{"formula": "magnesium arsenide (MgAs₂)", "sg": "I4₁22", "case": "temperature: 300", "xc": "Boltzmann equation in PET-MAD, on a structure that the potential relaxed and DFT didn't", "average lattice thermal conductivity at room temperature from the Boltzmann transport equation with a machine-learned potential [W/m-K]": 6.93, "maximum directional lattice thermal conductivity κ_lat at room temperature (BTE with MLIP force constants) [W/m-K]": 9.19, "lowest directional lattice thermal conductivity at room temperature from the Boltzmann transport equation with a machine-learning interatomic potential [W/m-K]": 5.79, "κL anisotropy (max/min) at room temperature from the phonon BTE with an ML potential": 1.59, "isotopically pure mean κL at room temperature (MLIP, BTE) [W/m-K]": 7.00, "mode-averaged relative phonon linewidth ⟨Γ/ω⟩ (MLFF + BTE, 300 K) [%]": 0.81}
{"formula": "potassium vanadium oxide (KVO₂)", "sg": "R-3m", "case": "temperature: 300", "xc": "Boltzmann equation in PET-OMat, on a structure that the potential relaxed and DFT didn't", "average lattice thermal conductivity at room temperature from the Boltzmann transport equation with a machine-learned potential [W/m-K]": 5.49, "maximum directional lattice thermal conductivity κ_lat at room temperature (BTE with MLIP force constants) [W/m-K]": 5.90, "lowest directional lattice thermal conductivity at room temperature from the Boltzmann transport equation with a machine-learning interatomic potential [W/m-K]": 4.66, "κL anisotropy (max/min) at room temperature from the phonon BTE with an ML potential": 1.27, "isotopically pure mean κL at room temperature (MLIP, BTE) [W/m-K]": 5.51, "mode-averaged relative phonon linewidth ⟨Γ/ω⟩ (MLFF + BTE, 300 K) [%]": 4.26}
{"formula": "KBa₃Sn₅SbO₁₆", "sg": "P2₁/m", "case": "temperature: 300", "xc": "Boltzmann equation in PET-MAD, on a structure that the potential relaxed and DFT didn't", "average lattice thermal conductivity at room temperature from the Boltzmann transport equation with a machine-learned potential [W/m-K]": 3.56, "isotopically pure mean κL at room temperature (MLIP, BTE) [W/m-K]": 3.60, "mode-averaged relative phonon linewidth ⟨Γ/ω⟩ (MLFF + BTE, 300 K) [%]": 1.91, "4ph share of the total scattering rate of heat-carrying phonons at room temperature (phonon BTE with an ML potential) [%]": 4.0, "κ-weighted median phonon MFP (MLIP, BTE, 300 K) [nm]": 36.0}
{"formula": "CuGe₂P₃", "sg": "Imm2", "case": "temperature: 300", "xc": "Boltzmann equation in PET-MAD, on a structure that the potential relaxed and DFT didn't", "average lattice thermal conductivity at room temperature from the Boltzmann transport equation with a machine-learned potential [W/m-K]": 25.74, "maximum directional lattice thermal conductivity κ_lat at room temperature (BTE with MLIP force constants) [W/m-K]": 26.28, "lowest directional lattice thermal conductivity at room temperature from the Boltzmann transport equation with a machine-learning interatomic potential [W/m-K]": 25.15, "κL anisotropy (max/min) at room temperature from the phonon BTE with an ML potential": 1.04, "isotopically pure mean κL at room temperature (MLIP, BTE) [W/m-K]": 27.12, "mode-averaged relative phonon linewidth ⟨Γ/ω⟩ (MLFF + BTE, 300 K) [%]": 1.01, "experimental value": "CuGe2P3 (phase not stated): thermal conductivity = 3.76 W/(m K) (300 K)"}
{"formula": "TiGeO4", "sg": "I-4m2", "case": "temperature: 300", "xc": "Boltzmann equation in PET-MAD, on a structure that the potential relaxed and DFT didn't", "average lattice thermal conductivity at room temperature from the Boltzmann transport equation with a machine-learned potential [W/m-K]": 18.71, "maximum directional lattice thermal conductivity κ_lat at room temperature (BTE with MLIP force constants) [W/m-K]": 19.73, "lowest directional lattice thermal conductivity at room temperature from the Boltzmann transport equation with a machine-learning interatomic potential [W/m-K]": 16.66, "κL anisotropy (max/min) at room temperature from the phonon BTE with an ML potential": 1.18, "isotopically pure mean κL at room temperature (MLIP, BTE) [W/m-K]": 18.98, "mode-averaged relative phonon linewidth ⟨Γ/ω⟩ (MLFF + BTE, 300 K) [%]": 1.64}
{"formula": "Sr₂CaPbSc₂Ga₂O₁₀", "sg": "P1", "case": "temperature: 300", "xc": "Boltzmann equation in PET-MAD, on a structure that the potential relaxed and DFT didn't", "average lattice thermal conductivity at room temperature from the Boltzmann transport equation with a machine-learned potential [W/m-K]": 1.48, "maximum directional lattice thermal conductivity κ_lat at room temperature (BTE with MLIP force constants) [W/m-K]": 1.58, "lowest directional lattice thermal conductivity at room temperature from the Boltzmann transport equation with a machine-learning interatomic potential [W/m-K]": 1.32, "κL anisotropy (max/min) at room temperature from the phonon BTE with an ML potential": 1.19, "isotopically pure mean κL at room temperature (MLIP, BTE) [W/m-K]": 1.48, "mode-averaged relative phonon linewidth ⟨Γ/ω⟩ (MLFF + BTE, 300 K) [%]": 4.98}
{"formula": "strontium molybdenum oxide (SrMo₂O₄)", "sg": "Pnma", "case": "temperature: 300", "xc": "Boltzmann equation in PET-OMat, on a structure that the potential relaxed and DFT didn't", "average lattice thermal conductivity at room temperature from the Boltzmann transport equation with a machine-learned potential [W/m-K]": 10.60, "maximum directional lattice thermal conductivity κ_lat at room temperature (BTE with MLIP force constants) [W/m-K]": 18.88, "lowest directional lattice thermal conductivity at room temperature from the Boltzmann transport equation with a machine-learning interatomic potential [W/m-K]": 6.20, "κL anisotropy (max/min) at room temperature from the phonon BTE with an ML potential": 3.05, "isotopically pure mean κL at room temperature (MLIP, BTE) [W/m-K]": 10.95, "mode-averaged relative phonon linewidth ⟨Γ/ω⟩ (MLFF + BTE, 300 K) [%]": 1.07}
{"formula": "Mg3NiO4", "sg": "Pm-3m", "case": "temperature: 300", "xc": "Boltzmann equation in PET-OMat, on a structure that the potential relaxed and DFT didn't", "remark": "without scattering by spins", "average lattice thermal conductivity at room temperature from the Boltzmann transport equation with a machine-learned potential [W/m-K]": 26.80, "maximum directional lattice thermal conductivity κ_lat at room temperature (BTE with MLIP force constants) [W/m-K]": 26.80, "lowest directional lattice thermal conductivity at room temperature from the Boltzmann transport equation with a machine-learning interatomic potential [W/m-K]": 26.80, "κL anisotropy (max/min) at room temperature from the phonon BTE with an ML potential": 1.00, "isotopically pure mean κL at room temperature (MLIP, BTE) [W/m-K]": 28.01, "lattice thermal conductivity κa at room temperature (Boltzmann transport, ML potential) [W/m-K]": 26.80}
{"formula": "BaCo2O4", "sg": "P21/m", "case": "temperature: 300", "xc": "Boltzmann equation in PET-MAD, on a structure that the potential relaxed and DFT didn't", "average lattice thermal conductivity at room temperature from the Boltzmann transport equation with a machine-learned potential [W/m-K]": 21.89, "maximum directional lattice thermal conductivity κ_lat at room temperature (BTE with MLIP force constants) [W/m-K]": 31.61, "lowest directional lattice thermal conductivity at room temperature from the Boltzmann transport equation with a machine-learning interatomic potential [W/m-K]": 5.52, "κL anisotropy (max/min) at room temperature from the phonon BTE with an ML potential": 5.73, "isotopically pure mean κL at room temperature (MLIP, BTE) [W/m-K]": 21.93, "mode-averaged relative phonon linewidth ⟨Γ/ω⟩ (MLFF + BTE, 300 K) [%]": 0.90}
{"formula": "magnesium arsenide (MgAs₄)", "sg": "P4₁2₁2", "case": "temperature: 300", "xc": "Boltzmann equation in PET-MAD, on a structure that the potential relaxed and DFT didn't", "average lattice thermal conductivity at room temperature from the Boltzmann transport equation with a machine-learned potential [W/m-K]": 3.75, "maximum directional lattice thermal conductivity κ_lat at room temperature (BTE with MLIP force constants) [W/m-K]": 4.02, "lowest directional lattice thermal conductivity at room temperature from the Boltzmann transport equation with a machine-learning interatomic potential [W/m-K]": 3.22, "κL anisotropy (max/min) at room temperature from the phonon BTE with an ML potential": 1.25, "isotopically pure mean κL at room temperature (MLIP, BTE) [W/m-K]": 3.76, "mode-averaged relative phonon linewidth ⟨Γ/ω⟩ (MLFF + BTE, 300 K) [%]": 1.33}
{"formula": "Ag2ZnO4", "sg": "C2/m", "case": "temperature: 300", "xc": "Boltzmann equation in PET-MAD, on a structure that the potential relaxed and DFT didn't", "average lattice thermal conductivity at room temperature from the Boltzmann transport equation with a machine-learned potential [W/m-K]": 8.01, "maximum directional lattice thermal conductivity κ_lat at room temperature (BTE with MLIP force constants) [W/m-K]": 9.41, "lowest directional lattice thermal conductivity at room temperature from the Boltzmann transport equation with a machine-learning interatomic potential [W/m-K]": 5.59, "κL anisotropy (max/min) at room temperature from the phonon BTE with an ML potential": 1.68, "isotopically pure mean κL at room temperature (MLIP, BTE) [W/m-K]": 8.06, "mode-averaged relative phonon linewidth ⟨Γ/ω⟩ (MLFF + BTE, 300 K) [%]": 3.10}
{"formula": "lanthanum arsenate", "sg": "I4₁/amd", "case": "temperature: 300", "xc": "Boltzmann equation in PET-MAD, on a structure that the potential relaxed and DFT didn't", "average lattice thermal conductivity at room temperature from the Boltzmann transport equation with a machine-learned potential [W/m-K]": 8.92, "maximum directional lattice thermal conductivity κ_lat at room temperature (BTE with MLIP force constants) [W/m-K]": 12.26, "lowest directional lattice thermal conductivity at room temperature from the Boltzmann transport equation with a machine-learning interatomic potential [W/m-K]": 7.24, "κL anisotropy (max/min) at room temperature from the phonon BTE with an ML potential": 1.69, "isotopically pure mean κL at room temperature (MLIP, BTE) [W/m-K]": 8.93, "mode-averaged relative phonon linewidth ⟨Γ/ω⟩ (MLFF + BTE, 300 K) [%]": 1.33}
{"formula": "Cu3O4", "sg": "P4/m", "case": "temperature: 300", "xc": "Boltzmann equation in PET-MAD, on a structure that the potential relaxed and DFT didn't", "average lattice thermal conductivity at room temperature from the Boltzmann transport equation with a machine-learned potential [W/m-K]": 55.63, "maximum directional lattice thermal conductivity κ_lat at room temperature (BTE with MLIP force constants) [W/m-K]": 116.11, "lowest directional lattice thermal conductivity at room temperature from the Boltzmann transport equation with a machine-learning interatomic potential [W/m-K]": 25.39, "κL anisotropy (max/min) at room temperature from the phonon BTE with an ML potential": 4.57, "isotopically pure mean κL at room temperature (MLIP, BTE) [W/m-K]": 58.86, "mode-averaged relative phonon linewidth ⟨Γ/ω⟩ (MLFF + BTE, 300 K) [%]": 0.58}
{"formula": "ordered ZnSe₀.₂₅S₀.₇₅", "sg": "P-43m", "case": "temperature: 300", "xc": "Boltzmann equation in PET-MAD, on a structure that the potential relaxed and DFT didn't", "average lattice thermal conductivity at room temperature from the Boltzmann transport equation with a machine-learned potential [W/m-K]": 21.84, "maximum directional lattice thermal conductivity κ_lat at room temperature (BTE with MLIP force constants) [W/m-K]": 21.84, "lowest directional lattice thermal conductivity at room temperature from the Boltzmann transport equation with a machine-learning interatomic potential [W/m-K]": 21.84, "κL anisotropy (max/min) at room temperature from the phonon BTE with an ML potential": 1.00, "isotopically pure mean κL at room temperature (MLIP, BTE) [W/m-K]": 23.32, "mode-averaged relative phonon linewidth ⟨Γ/ω⟩ (MLFF + BTE, 300 K) [%]": 1.60}
{"formula": "Sn₃As₃P", "sg": "I2₁3", "case": "temperature: 300", "xc": "Boltzmann equation in PET-MAD, on a structure that the potential relaxed and DFT didn't", "average lattice thermal conductivity at room temperature from the Boltzmann transport equation with a machine-learned potential [W/m-K]": 7.24, "maximum directional lattice thermal conductivity κ_lat at room temperature (BTE with MLIP force constants) [W/m-K]": 7.24, "lowest directional lattice thermal conductivity at room temperature from the Boltzmann transport equation with a machine-learning interatomic potential [W/m-K]": 7.24, "κL anisotropy (max/min) at room temperature from the phonon BTE with an ML potential": 1.00, "isotopically pure mean κL at room temperature (MLIP, BTE) [W/m-K]": 7.46, "mode-averaged relative phonon linewidth ⟨Γ/ω⟩ (MLFF + BTE, 300 K) [%]": 0.50}
{"formula": "platinum(II) sulfide", "sg": "P4₂/mmc", "case": "temperature: 300", "xc": "Boltzmann equation in PET-MAD, on a structure that the potential relaxed and DFT didn't", "average lattice thermal conductivity at room temperature from the Boltzmann transport equation with a machine-learned potential [W/m-K]": 59.73, "maximum directional lattice thermal conductivity κ_lat at room temperature (BTE with MLIP force constants) [W/m-K]": 62.40, "lowest directional lattice thermal conductivity at room temperature from the Boltzmann transport equation with a machine-learning interatomic potential [W/m-K]": 54.38, "κL anisotropy (max/min) at room temperature from the phonon BTE with an ML potential": 1.15, "isotopically pure mean κL at room temperature (MLIP, BTE) [W/m-K]": 61.97, "mode-averaged relative phonon linewidth ⟨Γ/ω⟩ (MLFF + BTE, 300 K) [%]": 0.28}